Computed values

Compound	Space group	Theory	Magnetization M [μB/atom]
orthorhombic RbBeF₃	Cmc2₁	DFT-r2SCAN	0.00
orthorhombic LiBe₂F₅	Ccc2	r2SCAN+rVV10	0.00
monoclinic CaLuReO₆	P2	DFT-r2SCAN	0.00
rhombohedral Ca₂O(OH)₂	R3̄m	r2SCAN+rVV10	0.00